{"formula": "CoNiPt2", "sg": "P-6m2, No. 187", "case": "constrained to the CoNiCu2 lattice", "xc": "HSE06", "DOS within ~0.2 eV of E_F [states/eV per atom]": 0.376, "spin polarisation of the electronic states near the Fermi level [%]": -36.37, "largest local magnetic moment (spin contribution) [μ_B]": 2.143}
{"formula": "TiPtCo2", "sg": "P21/m", "xc": "PBEsol", "DOS within ~0.2 eV of E_F [states/eV per atom]": 0.934, "spin polarisation of the electronic states near the Fermi level [%]": -45.20, "largest local magnetic moment (spin contribution) [μ_B]": 1.063}
{"formula": "TiV2CrC4", "sg": "R3m", "xc": "EV93", "remark": "doubtful: a missing or small moment may come from starting with too little spin, or none", "DOS within ~0.2 eV of E_F [states/eV per atom]": 0.492}
{"formula": "KRhF6", "sg": "R-3", "case": "+1% biaxial strain in the (10-10) plane", "xc": "PBEsol", "DOS within ~0.2 eV of E_F [states/eV per atom]": 0.835, "spin polarisation of the electronic states near the Fermi level [%]": -99.98, "largest local magnetic moment (spin contribution) [μ_B]": 1.162, "total energy per atom referenced to zero strain [meV per atom]": -0.188, "mean in-plane stress (negative in compression) [GPa]": 0.324}
{"formula": "IrRhSi2", "sg": "P21/m", "xc": "HSE06", "remark": "doubtful: the average over energy may be far from the value at the Fermi level itself, and can even change the other way", "DOS within ~0.2 eV of E_F [states/eV per atom]": 0.155}
{"formula": "FeRuPt4Ni4", "sg": "P4mm, No. 99", "xc": "mBEEF", "DOS within ~0.2 eV of E_F [states/eV per atom]": 0.905, "spin polarisation of the electronic states near the Fermi level [%]": -42.60, "largest local magnetic moment (spin contribution) [μ_B]": 3.101}
{"formula": "Fe3Pd3Pt2Ni2", "sg": "Pm, No. 6", "xc": "optB88-vdW", "DOS within ~0.2 eV of E_F [states/eV per atom]": 0.968, "spin polarisation of the electronic states near the Fermi level [%]": -55.70, "largest local magnetic moment (spin contribution) [μ_B]": 2.914}
{"formula": "SiSe", "sg": "F-43m, No. 216", "xc": "HSE06", "DOS within ~0.2 eV of E_F [states/eV per atom]": 0.287, "average electron speed at the Fermi level [10⁵ m/s]": 5.840}
{"formula": "YTiF6", "sg": "Fm-3m", "case": "+0.5% biaxial strain in the (110) plane", "xc": "WC", "DOS within ~0.2 eV of E_F [states/eV per atom]": 0.884, "spin polarisation of the electronic states near the Fermi level [%]": 100, "largest local magnetic moment (spin contribution) [μ_B]": 0.886}
{"formula": "Mg3CoAu2", "sg": "P4/mmm, No. 123", "xc": "r2SCAN", "DOS within ~0.2 eV of E_F [states/eV per atom]": 0.398, "shear modulus (VRH average) [GPa]": 42.52, "E_Hill [GPa]": 111.5, "C11 [GPa]": 139.1, "C12 [GPa]": 69.76, "C13 [GPa]": 87.16}
{"formula": "HfTa2VC3", "sg": "R3m, No. 160", "case": "-1% (0001) biaxial strain", "xc": "r2SCAN", "DOS within ~0.2 eV of E_F [states/eV per atom]": 0.683, "total energy per atom referenced to zero strain [meV per atom]": 3.562, "mean in-plane stress (negative in compression) [GPa]": -4.870}
{"formula": "Pt3Ir2Co5", "sg": "P3m1", "case": "+1.5% biaxial strain in the (0001) plane", "xc": "PBEsol", "DOS within ~0.2 eV of E_F [states/eV per atom]": 1.224, "spin polarisation of the electronic states near the Fermi level [%]": -20.93, "largest local magnetic moment (spin contribution) [μ_B]": 1.915, "mean in-plane stress (negative in compression) [GPa]": 7.525}
{"formula": "PuRhAl", "sg": "P-62m", "xc": "HSE06", "remark": "not the ground state; doubtful: it relaxed to a cell whose proportions differ from the given one's by over 8%", "DOS within ~0.2 eV of E_F [states/eV per atom]": 0.590, "spin polarisation of the electronic states near the Fermi level [%]": 12.24, "largest local magnetic moment (spin contribution) [μ_B]": 4.828}
{"formula": "Y2PdAg", "sg": "Fm-3m", "case": "on the lattice of Sc2PdAg", "xc": "PBEsol", "DOS within ~0.2 eV of E_F [states/eV per atom]": 0.745, "average electron speed at the Fermi level [10⁵ m/s]": 4.826, "shear modulus (VRH average) [GPa]": 38.31, "E_Hill [GPa]": 106.9, "C11 [GPa]": 195.2, "C12 [GPa]": 156.8}
{"formula": "Ba3Au2P4", "sg": "C2/m, No. 12", "xc": "HISS", "remark": "doubtful", "DOS within ~0.2 eV of E_F [states/eV per atom]": 0.298}
{"formula": "Mo3SiC", "sg": "Cmcm, No. 63", "case": "constrained to the Ta3SiC lattice", "xc": "optB88-vdW", "DOS within ~0.2 eV of E_F [states/eV per atom]": 0.783}